Formula	Case	Functional	Remark	Result
4H-SiC(1-100)/SiO2 interface structure	Si atom (bonded to 4 C at 1.87 to 1.93 Å; 1.0 Å into the 4H-SiC from the interface) in a stack	PBEsol ΔSCF on HSE06 geometries	atoms' shifts narrowly missed their lab check; one small model of the interface; the frozen core made Si's shifts 12% too large in test molecules	Si 2p XPS peak shift toward higher binding energy from the average position inside the 4H-SiC 0.05 eV; initial-state shift of the silicon 2p binding energy from its mean value inside the 4H-SiC -0.08 eV; total minus initial-state Si 2p core-level shift (both relative to the mean line inside the 4H-SiC) 0.13 eV
model 2 of the SiO2/Si(110) interface	Si atom (bonded to 4 O at 1.61 to 1.65 Å; 4.7 Å from the defect's centre; 4.1 Å into the amorphous SiO2 from the interface) at a Si dangling bond (backed by three O) (charge 0; spin moment 1 μB; 3.5 Å into the amorphous SiO2 from the interface) in a stack	HSE06 ΔSCF	atoms' shifts narrowly missed their lab check; one small model of the interface; the mean of any spin-split line; the frozen core made Si's shifts 12% too large in test molecules	defect-induced shift in the Si 2p binding energy of the same atom 0.01 eV
diamond cubic Si	substitutional Se dopant paired with a substitutional Zn dopant, charge 0, atom: Si with 3 Si at 2.35 to 2.36 Å and 1 Se at 2.45 Å, 2.4 Å from the defect	HSE06 ΔSCF on r²SCAN geometries	such values missed their lab check; one k-point can split like atoms by about 0.3 eV; the frozen core may make Si's shifts 10 to 20% too large	Si 2p binding energy shift with respect to the pristine bulk 0.94 eV